DFT results

ZnCd₃S₃Te (P3m1, trigonal), under uniaxial strain of +2% in the [112̄0] direction
functional: r2SCAN meta-GGA
elastic strain energy: 1.355 meV/atom
uniaxial stress (+ tensile, − compressive): 0.924 GPa

CuAg₂NiO₄ (P2/m, monoclinic), +0.5% (001) biaxial strain
functional: DFT (PBEsol)
remark: doubtful
elastic strain energy: 0.274 meV/atom
average in-plane normal stress (+ tensile, − compressive): 1.133 GPa